DFT results

Compound & Symmetry & Case & Method & Remark & Result \\
\hline
O vacancy with 2 added H atoms near the amorphous SiO$_2$/amorphous InGaZnO$_4$ interface & - & depth in a-InGaZnO$_4$ = 6.4 Å, relative to interface 1 & HSE & one site in one model; the passivant doesn't stay bonded at the defect & net spin moment (charge state +2) 0.00 μB \\
reaction Ir(MeCp)(cod)* → Ir(cyclo[CCH2CH2CHCHCH2CH2CH])(MeCp)* + H* on Ir(111) precovered with 5.6 NH per nm² & - & 1.61 nm² cell, cod: 1,5-cyclooctadiene & r2SCAN+rVV10//rev-vdW-DF2 & the same calculation in rev-vdW-DF2 missed its lab check on clean surfaces' barriers; the layer has a lower arrangement that the search missed; the search may have missed a lower arrangement of the layer & activation barrier from the adsorbed reactant 0.99 eV \\
sulfur segregated at the Cu(111)∥Ti(0001) coincidence interface & - & solute replaces Cu, solute–interface distance 1.1 Å, concentration 1 atom per 0.66 nm², surface meshes matched 4:3, azimuthal rotation 30°, epitaxial strains in Ti of -0.6% and -0.6% & r²SCAN & not checked against measurements; an idealized interface, with no sites tried inside the Ti & segregation energy from a substitutional site in bulk Cu (negative if bound) -0.99 eV \\
the gas-phase ion-pair formation e⁻ + SF3 → SF2⁺ + F⁻ + e⁻ & - & - & r2SCAN-D4//ωB97X-D3(BJ) & not checked against measurements & thermochemical threshold energy at 0 K 9.36 eV \\
gaseous SiHFCl2 & - & name: dichlorofluorosilane & ωB97M-V//ωB97X-D3(BJ) & - & Si 3p share of the extra electron's orbital in the relaxed anion 35 %; Cl 3p share of the extra electron's orbital in the relaxed anion 31 %; Si 3s share of the extra electron's orbital in the relaxed anion 23 %; share of the extra electron's orbital in the relaxed anion that lies outside the free atoms' occupied shells 5 %; root-mean-square radius of the extra electron's orbital in the relaxed anion 2.0 Å \\
InN (indium nitride) & - & F at the N position, direction-averaged, q = +2, n$_{def}$ = 1e20 cm⁻³, carrier-phonon scattering not included & HSE06 (partly with r2SCAN force constants) + T-matrix and Boltzmann transport & the same calculation in r2SCAN missed its lab check on dopants that give free carriers; the defect's scattering is probably a little low & lattice thermal conductivity at 300 K (with only the defect's force-constant change) 58.6 W/(m K) \\
zinc-blende GaP & F-43m & vacancy of Ga next to a vacancy of P, in its lowest form at each charge & r²SCAN & not checked against measurements & transition level above valence band (+1/0) 0.18 eV; pressure coefficient of the transition level's height above the valence band (+1/0) -18 meV/GPa; pressure coefficient of the transition level's depth below the conduction band (+1/0) -1 meV/GPa \\
rhombohedral InGaZnO$_4$ (R3m) with F substituting for 6.25% of the O (3.1×10²¹ dopants per cm³) & - & crystal with Ga and Zn in separate layers, periodic array of neutral dopants, site beside 1 Ga and 3 Zn, at the undoped r2SCAN lattice, site symmetry 3m, no spin-orbit coupling & LAK on r2SCAN geometries & the same calculation in HSE06 missed its lab check; another form is close in energy, and other methods may prefer it & computed change in the band gap (undoped host with as many electrons in jellium) 0.034 eV; rise of the absorption edge (undoped host with as many electrons in jellium) 2.003 eV; optical effective mass (undoped host with as many electrons in jellium) 0.644 m_e; unscreened plasma energy (undoped host with as many electrons in jellium) 2.56 eV \\
Ru substituting for one Al atom at a depth of 2.3 Å in Al-terminated θ-CuAl$_2$(001) & - & - & r2SCAN+rVV10 on rescaled rev-vdW-DF2 geometries & the same calculation in rev-vdW-DF2 missed its lab check on pure metals & substitution energy (Ru taken from solid Ru, Al returned to solid Al) -0.19 eV; segregation energy (from the like site 4.7 Å deep, negative if this site is favored) 0.07 eV \\
SiH3(NiPr2) adsorbed on hydroxylated monoclinic HfO2(-111), with 2.3 terminal OH, 2.3 bridging OH and 2.3 H2O per nm² & - & coverage 0.76 per nm², intact & RPBE-D3//r2SCAN+rVV10 & not checked against measurements & adsorption energy (negative if bound) -0.70 eV \\
As DB [one Al, one Ga, one In back-bonded] near the Al$_2$O$_3$/As-terminated In$_{0.5}$Ga$_{0.5}$As(001) interface & - & 1.1 Å below the upper Al$_2$O$_3$/As-terminated In$_{0.5}$Ga$_{0.5}$As(001) interface (interface 1), in the In$_{0.5}$Ga$_{0.5}$As & HISS & one site in one model; the same calculation in HSE06 failed its lab check on Si and SiC & effective correlation energy U (charge 0) 0.09 eV \\
non-crystalline In$_2$O$_3$ & - & In atom (bonded to 5 O at 2.06 to 2.17 Å), defect-free, melt-quenched sample 1 & r²SCAN & such values missed their lab check, which had only other elements; a learned potential made the glass; the sign means little, as η is near 1 & quadrupole coupling C_Q of ¹¹⁵In 122 MHz; field-gradient asymmetry η 0.97 \\
TiN (titanium nitride) & Fm$\bar{3}$m, no. 225 & random distribution of H on the N sublattice, defect-to-lattice-site ratio 12.0:100, corresponding to 24% of the nitrogen positions & GGA-PBEsol & - & shortest distance from H to the nearest H 2.90 Å; shortest distance from H to the nearest N 2.89 Å; shortest distance from H to the nearest Ti 2.00 Å; shortest distance from N to the nearest N 2.94 Å; shortest distance from N to the nearest Ti 2.01 Å; shortest distance from Ti to the nearest Ti 2.83 Å \\
GaMe3 adsorbed on W(110), with half a layer of O in threefold hollows (2×1) & - & coverage 0.88 per nm², reacted: split into GaC2H6 (on W) and CH3 (on W), 1 Ga-C bond opened & r2SCAN+rVV10 & not checked against measurements; other products may be lower & reactive adsorption energy from the gas (negative if exothermic) -1.78 eV \\
gas-phase reaction Ca(OMe)2 → CaH(OMe) + HCHO & - & - & ωB97M-V//PBE0-D3(BJ) & not checked against measurements & reaction enthalpy at 298 K 241.4 kJ/mol; Gibbs energy of reaction at 298 K and 1 bar 194 kJ/mol; Gibbs energy of reaction at 500 K and 1 bar 160 kJ/mol; Gibbs energy of reaction at 700 K and 1 bar 126 kJ/mol \\
gas-phase encounter complex of MoOCl$_4$ and HOSiH$_2$OSiH$_2$OH leading to MoO(OSiH$_2$OSiH$_2$OH)Cl$_3$ and HCl & - & singlet; second reactant: a molecular model of a pair of neighbouring silanols; surface modeled: silica & r2SCAN-D4//ωB97X-D3(BJ) & not checked against measurements & enthalpy at 298 K relative to the separated reactants -62.3 kJ/mol \\
quartz (silica) & P3$_2$21, no. 154 & As–B complex (As$_\text{Si}$–B$_\text{Si}$), charge +1, spin 1/2, about C1 symmetry, nucleus: O with 2 Si at 1.61 to 1.63 Å, 4.72 Å from the atom with the most spin & PBEsol on HSE06 geometries & HSE06, which gave the structure, may spread the hole too far & isotropic ¹⁷O hyperfine coupling a -5.13 MHz; axial ¹⁷O hyperfine coupling b (A∥ = a + 2b) -3.09 MHz; quadrupole coupling eQVzz/h of ¹⁷O -5.23 MHz; net spin on the atom (in its Voronoi cell) 0.019 electrons \\
amorphous phase of InGaZnO$_4$ (3 K/ps quench) & - & O atom (bonded to 3 Ga at 1.86 to 2.05 Å), defect-free, melt-quenched sample 5 & LAK on r2SCAN geometries & such values missed their lab check; a learned potential made the glass & quadrupole coupling C_Q of ¹⁷O 3.15 MHz \\
bare Ru(0001) & - & reaction HfCp(NMe2)3 → C11H22HfN3* + H* (by C-H scission; HfCp(NMe2)3 = (cyclopentadienyl)tris(dimethylamido)hafnium) at a full inhibitor layer of pyridine (bound by pyridine → pyridine*; 2.5 per nm²), less one molecule per cell,, 1.57 nm² cell & r2SCAN+rVV10 & - & Bader charge of the reacting C atom at the transition state -0.32 e; Bader charge of the reacting H atom at the transition state -0.02 e \\
a bilayer of α-In2Se3 (fourfold side down) on α-In2Se3 (fourfold side up) sliding from AcBbA BcCaB to AcBbA CaAbC stacking & - & at +1% biaxial strain, sites lettered from the bottom, anions in capitals & DFT-LDA & not checked against measurements; a layer's own planes slip at some shifts, so it may keep its form only by symmetry; a change to the β form may be easier than sliding & sliding barrier 23.44 meV per unit cell; sliding barrier per area 1.673 meV/Å² \\
a-TiO$_2$ with a surface OH coverage of 4.1 per nm² & - & reaction O-[C6H11]* + MoCl5 → O-MoCl4* + [C6H11]Cl at a full inhibitor layer of 3-hexyne (bound by hexyne + H* → C6H11*; 2.7 per nm²), 1.46 nm² slab cell, gas phase at 10 Pa & transition-state theory on HSE06-D3(BJ)//r2SCAN+rVV10 & not checked against measurements; an unconfirmed saddle; one patch of a glass that a learned potential made; the separated products may be too high; with estimated vibrations & log10 of the net rate per site in s⁻¹, ignoring competing reactions (250 °C) -5.8; log10 of the net rate per site in s⁻¹, ignoring competing reactions (400 °C) -4.9; log10 of the net rate per site in s⁻¹, ignoring competing reactions (550 °C) -4.3 \\
nitrogen incorporated in place of oxygen in an amorphous oxide of In, Ga and Zn in the atomic ratio 5:1:6 & - & at the oxygen site whose three bonds to indium measured 2.14, 2.20 and 2.21 Å before defect formation & DD-PBE0 & a learned potential made the glass; not checked against measurements, and a related check on crystals missed; a single hole may be bound too weakly; one site in one model & transition level below conduction band (+1/0) 0.23 eV; transition level below conduction band (0/-1) 0.83 eV; transition level above valence band (+1/0) 2.69 eV; transition level above valence band (0/-1) 2.09 eV \\
HfO$_2$ on In$_3$GaZn$_2$O$_8$ (both amorphous) & - & O atom (bonded to 4 Hf at 2.03 to 2.32 Å; 2.5 Å from the defect's centre; 3.3 Å into the amorphous HfO2 from the interface) at an O vacancy (charge 0; 4.4 Å into the amorphous HfO2 from the interface) in a stack & HSE & one small model of the interface & intrinsic-atomic-orbital (IAO) charge of O (ground state) -0.76 e \\
M-phase (P21/c) ZrO$_2$ (001) film with 6 layers of metal ions and vacuum on both sides & - & with 1 adsorbed H$_2$O per face in a 27 Å² surface unit cell & r2SCAN+rVV10 & not checked against measurements & spacing between cation layers 1 and 2 (counted from the surface, mean of both faces) 2.637 Å; spacing between cation layers 2 and 3 (counted from the surface, mean of both faces) 2.628 Å; spacing between cation layers 3 and 4 (counted from the surface, mean of both faces) 2.631 Å \\